ordered Ba0.5Sr0.5TiO3 (space group Fm-3m, #225) | DFT (PBE) | calculated band gap 1.88 eV; vs measured: Ba0.5Sr0.5TiO3 (alloy, Pm-3m): optical gap 3.05 eV (film, spin-coated at 5500 rpm on Si(100), annealed 850 C, reflectance Tauc plot)
Na2AuInP2 (space group P-4m2, #115), at the lattice parameters of Na2AgInP2 | HSE03 | calculated band gap 0.00 eV